Simulation summary

Crystal & Symmetry & Case & Method & Remark & Result \\
\hline
ordered Cd$_{0.6}$Zn$_{0.4}$S & - & (100)-oriented slab, thickness ≈ 8 Å, indexed as {110} in the underlying cubic cell & r2SCAN meta-GGA & - & ionization potential 6.2 eV \\
Mg2HgZnS4 & I-42m & Sb substituting for Zn, 1 in 5 & HSEsol & doubtful & net spin moment of the cell 1 μB \\
diamond-cubic Ge & - & substitutional Pd dopant (Pd$_{\mathrm{Ge}}$), on 1 of 54 sublattice sites & DFT (PBEsol) & - & density of states within about 0.4 eV of the Fermi level 0.117 states/eV per atom \\
In$_3$AuCa$_3$Ge$_2$ & P-62m & (10-10)-oriented surface, d$_{slab}$ = 19.0 Å & r2SCAN meta-GGA & - & mean distance to the nearest neighbour 2.886 Å; distance between the film's outermost nuclei 17.88 Å; shortest distance between two atoms 2.729 Å \\
ordered SnS$_{0.75}$SeTe$_{0.25}$ & Pm & neutral antisite S on the Sn sublattice (S$_{\mathrm{Sn}}$) (next to 4 S and 2 Se), 24-atom simulation cell & HSE06+D3(BJ) & - & calculated widest gap near the Fermi level 0.349 eV; calculated gap between filled and empty levels 0.349 eV \\
SnRh$_3$Sr$_2$ & R-3m & neutral Rh monovacancy (V$_{\mathrm{Rh}}$), 24-atom supercell, elemental reference states & HSE06 hybrid DFT & doubtful: it includes the strain energy of another functional's geometry & formation energy 1.3 eV \\
TaFeMn$_2$O$_6$ & R3 & neutral Fe monovacancy (V$_{\mathrm{Fe}}$), 40-atom simulation cell & DFT (PBEsol) & doubtful: the moment doesn't fit the electron count, so bands are partly filled on this k-mesh & net spin moment of the cell 14.36 μB; largest spin moment on one atom 4.023 μB \\
PdPt$_2$Ti$_2$ & P4/mbm & - & HSE06 hybrid DFT & - & density of states within about 0.2 eV of the Fermi level 0.245 states/eV per atom \\
VW2GeSi5 & Fmm2 & (100) surface, 6.8 Å film & r2SCAN meta-GGA & - & net magnetic moment 0.2 μB per atom \\
ZrY$_2$N$_3$ & P-3m1 & (10-10)-oriented surface, d$_{slab}$ = 5.8 Å & r2SCAN meta-GGA & - & work function 3.2 eV \\
GaBa & I4/mmm & Sn-for-Ga substitution (Sn$_{\mathrm{Ga}}$), 3.12% Sn substitution & r2SCAN meta-GGA & doubtful: the cells may differ in a second way, such as a distortion that only some of them made, so their differences needn't come from the stated change & density of states within about 0.4 eV of the Fermi level 0.600 states/eV per atom \\
GaFe$_5$ & Cmmm & (100)-oriented surface, d$_{slab}$ = 3.9 Å & HSE12 & - & work function 4.4 eV \\
Sr$_2$BaTe$_2$S & C2/c & - & HSE06 hybrid DFT & - & density 4.588 g/cm³; mean distance to the nearest neighbour 3.204 Å; lattice constant a 8.125 Å; lattice constant b 14.07 Å; lattice constant c 8.118 Å; β of the conventional cell 110.6 ° \\
Ga2Al2PAs3 & Cm & neutral Ga vacancy (site 3 of 3), 32-atom cell, from the pure elements & DFT (PBEsol) & doubtful & formation energy 3.7 eV \\
HfNiGa & P-62m & - & DFT (PBEsol) & - & formation energy -0.7 eV per atom \\
BaCaAu10 & Pmmm & neutral Au vacancy (site 2 of 5), 24-atom cell, from the pure elements & HSE06 hybrid DFT & doubtful: it includes the strain energy of another functional's geometry & formation energy 0.8 eV \\